Simulation summary

When neutral antisite Li on the Tc sublattice in LiTcF6 (space group Fm-3m) (32 atoms/cell) is calculated with HISS+SOC (remark: doubtful: the average over energy may be far from the value at the Fermi level itself, and can even change the other way), the N(E) within ~0.4 eV of E_F is 0.550 states/eV per atom.
We ran WC on Re at the W position (site 1 of 2) in monoclinic tungstic oxide (space group P21/c) (1 in every 8 substituted) (remark: doubtful: it includes the strain energy of another functional's geometry) and found that its substitution energy E_sub is 2.06 eV.
When a neutral S vacancy defect (site 4 of 4) in Cu4MnSi2S7 (space group P1) (28 atoms/cell) is calculated with PBEsol+DMFT, the max. long-lived d moment (PM state) is 4.799 Bohr magnetons and the largest instantaneous d-shell magnetic moment is 4.820 Bohr magnetons.
When Ag3AsS4 (silver thioarsenate) (space group Pmn21) is calculated with revTPSS, the median photon energy of the optical transitions is 4.201 eV.